Computed values

Within r2SCAN ΔSCF on r2SCAN+rVV10 geometries, an N atom (in C9H24N3Zr; bonded to 2 C and Zr; N-C 1.44 to 1.45 Å, N-Zr 2.04 Å) of reacted Zr(NEtMe)4 (split into C9H24N3Zr (on O and Si) and C3H8N (on Si)) on dehydrated a-SiO2 surface carrying free OH groups (1.4 per nm²) alongside strained, exposed Si atoms (surface coverage 0.69 nm⁻²) (remark: not checked against measurements; one small patch, and a learned potential made the glass; the surface is metastable, as it has a lower form; other products may be lower) is found to have a N 1s core-level shift with respect to N bound to 2 C and Zr in gaseous Zr(NEtMe)4 of 0.25 eV, an initial-state part of the N 1s shift (relative to N bonded to 2 C and Zr in gaseous Zr(NEtMe)4) of 0.77 eV and a final-state (screening) part of the N 1s shift (relative to N bonded to 2 C and Zr in gaseous Zr(NEtMe)4) of -0.52 eV.

Interstitial As in monoclinic HfO2 (space group P21/c) (with the pure elements as reservoirs) was studied in HSE06 (remark: a lower state may be missing; an unsure finite-size correction; not checked against measurements), where its E_form at the VBM (q = +5) equals -5.98 eV.

Interstitial Zr in diamond cubic Si (space group Fd-3m) (net spin 2 μB at charge +2 and 3 μB at charge +1) was studied in DD-r2SCAN (remark: the spin is unsure; such values missed their lab check), where its vertical emission energy for radiative capture of an electron by the defect in charge state +2 equals 0.85 eV, its vertical photoionisation energy for electron release from charge state +1 equals 1.00 eV, its classical (Franck-Condon) emission energy for radiative hole capture at charge +1 equals 0.15 eV and its E_abs for hole photoemission to the valence band from q = +2 (vertical) equals 0.30 eV.

Aluminum-site osmium (Os(Al)) in α-Al2O3 (space group R-3c) (total magnetization (μB): 1 for q = -4, 2 for q = -5, metastable minimum for q = -4) was studied in HSE06 + one-dimensional multiphonon theory (remark: one charge is never the lowest (negative U); the same atoms are lower as another defect; a lower electronic state was found; an unsure charge correction; the repulsion is overstated; such values missed their lab check badly, and real capture can be far faster), where its direct non-radiative multiphonon capture cross-section for electrons at 300 K, defect initially in charge state -4 equals 1e-22 cm², its direct non-radiative multiphonon capture cross-section for electrons at 450 K, defect initially in charge state -4 equals 9.1e-22 cm², its direct multiphonon electron capture coefficient at 300 K for the defect in charge state -4 equals 1.9e-15 cm³/s and its activation energy of the electron capture cross-section near 300 K, charge state -4 equals 0.15 eV.